Calculated properties

Crystal, Symmetry, Case, Theory, Remark, Result
metallic rhodium (Rh), Fm3̄m, "cleavage along a (111) plane doped with Mo at Rh sites, 1 Mo per 4 primitive in-plane unit cells (planar density 4.0 × 10¹⁴ cm⁻²), electrically neutral cell, cleaved between layers initially 2.19 Å apart, Mo on the relaxed fracture surface", DFT-r2SCAN, r2SCAN probably overstates the clean faces' magnetism, partial charge on molybdenum from Bader analysis 0.90 e; minimum Mo-Rh distance 2.578 Å; z(Mo) − z(topmost host atom) -0.09 Å
"bare θ-TaN(0001), ending in Ta", -, "Mo atom (in Cl2Mo; bonded to 2 Cl, and to 3 Ta of the surface) of reacted MoCl5 (split into Cl2Mo (on Ta) and 3 × Cl (on Ta)), adsorbed at a surface density of 1.12 × 10¹⁴ per cm²", r2SCAN on r2SCAN+rVV10 geometries, "the surface is metastable, as it has a lower form; other products may be lower", "ground-state Bader charge of Mo 0.33 e; q_Bader(Mo) with the core hole (hole charge included) -0.01 e; screening electrons gained by the adsorbate with the core hole (Bader count, which overstates charge transfer) 1.24"
Mo interstitial in a-Ge₂As₃Se₅, -, "in charge state 0, mean value across supercells", DFT-r2SCAN, a learned potential made the glass; charge or spin leaves the guest in some cells; a saddle is unconfirmed, "Bader charge of Mo at the transition state of migration 0.98 e; net spin moment at the transition state of migration 1 μ_B; nearest-neighbor distance of Mo at the transition state of migration 2.46 Å; E_strain(TS) of the amorphous host, migration 4.17 eV"
bare Mo(110), -, "surface Mo atom (bonded to 10 Mo, and to C of the adsorbate; level with the adsorbate-free surface's top heavy atom) beside intact adsorbed Ru(EtCp)2, coverage 0.89 per nm²", r2SCAN on r2SCAN+rVV10 geometries, "partly dissociated, with a bond stretched by over 18%", ground-state Bader charge of Mo 0.13 e; q_Bader(Mo) with the core hole (hole charge included) -0.32 e
pristine (0001) facet of hexagonal-phase La₂O₃, -, "Mo atom (in F5Mo; bonded to 5 F, and to O of the surface) of reacted MoF6 (split into F5MoO (with O from the slab, on La) and F (on La)), adsorbed at a surface density of 0.83 × 10¹⁴ per cm²", r2SCAN on r2SCAN+rVV10 geometries, "other products may be lower; a little less sure, as it converged slowly", "q_Bader(Mo) with the core hole (hole charge included) 2.62 e; screening electrons gained by the adsorbate with the core hole (Bader count, which overstates charge transfer) 1.14"
clean anatase-TiO₂(101) slab, -, "Mo atom (bonded to 6 C) of intact adsorbed Mo(CO)6, adsorbed at a surface density of 0.86 × 10¹⁴ per cm²", r2SCAN on r2SCAN+rVV10 geometries, -, "ground-state Bader charge of Mo 1.40 e; q_Bader(Mo) with the core hole (hole charge included) 1.12 e; screening electrons gained by the adsorbate with the core hole (Bader count, which overstates charge transfer) 0.07"
hydroxylated monoclinic HfO₂(001) surface (7.6 bridging OH/nm²), -, "Mo atom (bonded to 6 F, and to O of the surface) of intact adsorbed MoF6, adsorbed at a surface density of 0.95 × 10¹⁴ per cm²", r2SCAN on r2SCAN+rVV10 geometries, "at best metastable, as a reacted form is lower", ground-state Bader charge of Mo 3.11 e